DFT results

Within CCSD(T)//ωB97X-D3(BJ), the gas-phase dissociation WCpH2 → WH2 + Cp (remark: not checked against measurements; a ground state's spin is unsure) is found to have a bond cleavage energy at 0 K of 4.30 eV.
the gas-phase fragmentation [TiH2]⁺ (rearranged structure) → [TiH]⁺ + H was studied in ωB97M-V//ωB97X-D3(BJ) (remark: not checked against measurements), where its reaction energy for dissociation at 0 K equals 2.34 eV.
The reaction MoO2Cl2 → MoOCl2* + O* (dissociative adsorption) on bare Cu(111) (0.88 nm² cell) was studied in rev-vdW-DF2//r²SCAN+rVV10 (remark: not checked against measurements), where its ΔE_ads before reaction (negative if bound) equals -0.87 eV.
Within DFT-r2SCAN, Sn-substituted wurtzite Zn0.67Mg0.33O (cation-site fraction 2.08%) with compensating cation vacancies (cation-site fraction 2.08%) (0 GPa, one Zn30Mg16SnO48 quasirandom supercell, lowest of the unconstrained ferroelectric switching paths found, 48 formula units) (remark: not checked against measurements) is found to have a switching barrier Eb of 27.0 meV per formula unit.
ZrNi2Si2 (I4/mmm) (r2SCAN structure) was studied in HSE06 + Boltzmann transport with a constant mean free path (remark: the same calculation in r2SCAN missed its lab check), where its ordinary Hall coefficient R0 at 295 K in a weak field parallel to a (negative for electron-like carriers) equals 1.07 ×10⁻¹⁰ m³/C, its ordinary Hall coefficient R0 in the low-field limit (T = 295 K, H ∥ c, negative for electrons) equals 0.006 ×10⁻¹⁰ m³/C and its low-field ordinary Hall constant at 295 K, averaged over field directions (positive if hole-like) equals 0.713 ×10⁻¹⁰ m³/C.
solid Ti(C6H8N)(NMe2)2Cl (C6H8N has SMILES Cc1ccc(C)[n-]1) (molecular crystal, space group P21/c, Z = 4 in the primitive cell) was studied in rev-vdW-DF2 (remark: this method missed its lab check on differences between like compounds; this functional's sublimation energies depend on the pseudopotentials), where its ΔE_sub (static, no vibrations) equals 113.2 kJ mol⁻¹, its enthalpy of sublimation at 298 K, estimated as the static sublimation energy minus 2RT equals 108.3 kJ mol⁻¹, its cohesive energy of the crystal relative to unrelaxed molecules equals 115.7 kJ mol⁻¹ and its conformational energy change from the in-crystal to the relaxed gas-phase geometry equals -2.5 kJ mol⁻¹.
A Ga atom (neighbours O at 1.85, 1.86 and 1.87 Å; H at 1.70 Å; nearest metal Ga at 3.06 Å; 1.7 Å from the defect) at an O vacancy holding one H (charge 0; as H on metal; the missing O was bonded to 2 Ga and 1 Zn; nearest metals Ga at 1.8 Å, Ga at 2.0 Å, Zn at 2.4 Å, Ga at 3.6 Å and Ga at 3.7 Å) in amorphous ternary oxide containing gallium and zinc in a mole ratio of 1 to 1 was studied in HSE06 on r²SCAN geometries (remark: a learned potential made the glass; this form is never the stable one in HSE06), where its local s spin magnetization inside the PAW sphere equals 0.020 electrons, its p-orbital spin population in the atom's PAW sphere equals 0.027 electrons and its d-projected spin population within the atomic PAW sphere equals 0.004 electrons.
Within PBE0-D3(BJ)//ωB97X-D3(BJ), the gas-phase dissociative electron attachment e⁻ + tBu-amd → CH3C(N)NC(CH3)3 + tBu⁻ (parent molecule: the neutral radical of the N,N'-di-tert-butylacetamidinato ligand) (remark: not checked against measurements) is found to have a thermodynamic energy threshold E_thr at 0 K of 2.91 eV.